{"formula": "Cs2O2", "sg": "Immm", "xc": "HSE06 hybrid DFT", "computed band gap [eV]": 3.14}